We ran r²SCAN on Cu substituting for Rh at the Σ5 (310)[001] symmetric tilt grain boundary in CsCl-type RhAl (one solute atom per 0.84 nm²) (remark: not checked against measurements) and found that its solute segregation energy to the energetically preferred site from a substitutional site in bulk RhAl (negative if bound) is -1.08 eV.